First-principles data

SevenNet-0 (machine-learned potential) predicts that CuV2Ti (F-43m, cubic) has an E_form of 0.05 eV/atom. r2SCAN meta-GGA gives ZrCdAg2Te4 (I-42m, tetragonal) an E_form of -0.47 eV/atom. DFT-LDA gives Mg3CdO4 (Cmmm) (remark: doubtful: it includes the strain energy of another functional's geometry) an E_form of -2.54 eV/atom. optPBE-vdW predicts that Sr2CuO3 (Immm) has an E_form of -2.33 eV/atom.